DFT results

DFT (PBEsol) run on Zn at the Σ11 (332)[1-10] symmetric tilt grain boundary in bcc Mo, 1 solute atom per 0.93 nm² (remark: the same calculation in r2SCAN missed its lab check) finished: solute binding energy at the most stable site relative to a substitutional site in bulk Mo, negative if bound = -0.51 eV